Calculations on monoclinic ZnInGeAs3 [Cm, #8] with DFT-r2SCAN yield a crystallographic density Dx of 5.40 g/cm³, an energy relative to competing phases of 26 meV/atom, an energy of cohesion of 2.98 eV/atom and an electronic density of states at the Fermi level N(EF) of 0.00 per eV per atom.
With r²SCAN+rVV10, we obtain for the (210) surface of Mg4CdTe5 [I-4] a surface energy γ of 0.5 J/m2.
With r²SCAN+D4, we obtain for orthorhombic GeSe [Cmcm, #63] a crystallographic density Dx of 5.47 g/cm³ and an energy relative to competing phases of 73 meV/atom. Experimentally, GeSe (orthorhombic, Pnma) has a density of 5.6 g/cm³ (298 K).
With a hydrogen-like model (on r²SCAN's band mass), we obtain for the Li interstitial in monoclinic K2Zn2O3 [P21/c, #14] (remark: a hydrogen-like estimate) a donor ionization energy ΔED from the conduction band edge of 0.04 eV and a deepest defect level measured from the nearest band edge of 0.04 eV.